Calculated properties

Within HSE06 hybrid DFT, orthorhombic Zr$_{2}$NbCo$_{2}$ (Immm, #71) is found to have a density of states within about 0.2 eV of the Fermi level of 0.607 states/eV per atom, a shear modulus (Hill average) of 45.94 GPa, a Young's modulus (Hill average) of 126.0 GPa, a Poisson's ratio (Hill average) of 0.372, a longitudinal speed of sound in a polycrystal of 5.355 km/s and a transverse speed of sound in a polycrystal of 2.419 km/s.
tetragonal Zr$_{3}$TaV$_{4}$Ge$_{4}$ (I4mm, #107) was studied in DFT (PBEsol), where its bulk modulus equals 173 GPa.
Within QSGW, tetragonal BeCdO$_{2}$ (I$\bar{4}$2d, #122) (12 GPa) is found to have a calculated band gap of 4.2 eV.
Within r2SCAN+D3(BJ), orthorhombic CsMgAgTe$_{2}$ (Cmme, #67) (remark: without LO-TO splitting) is found to have a highest zone-center phonon of 297 cm⁻¹.
Within DFT (PBEsol), tetragonal Ni$_{2}$AuZn$_{3}$ (P4/mmm, #123) is found to have a volume of 13 Å³ per atom.
rhombohedral RbMgN$_{3}$O$_{6}$ (R3, #146) was studied in DFT (PBEsol), where its lowest optical phonon at the zone centre (negative if imaginary) equals 76.40 cm⁻¹, its mean electronic relative permittivity equals 2.839, its long-wavelength refractive index (mean over directions) equals 1.685 and its birefringence (extraordinary less ordinary index) equals -0.017.
Within PET-OMAD-S (machine-learned potential), tetragonal MgCuP (P4/nmm, #129) is found to have a shear modulus (Hill average) of 50.87 GPa, a Young's modulus (Hill average) of 129.1 GPa, an energy relative to the F-43m structure of -76.26 meV/atom, a Poisson's ratio (Hill average) of 0.269, a longitudinal speed of sound in a polycrystal of 6.011 km/s and a transverse speed of sound in a polycrystal of 3.378 km/s.
MgZrIrRh (F-43m) (on the lattice of MgTiIrRh) was studied in r2SCAN meta-GGA, where its mean distance to the nearest neighbour equals 2.662 Å and its mean distance from the Zr site to its 8 nearest neighbours equals 2.662 Å.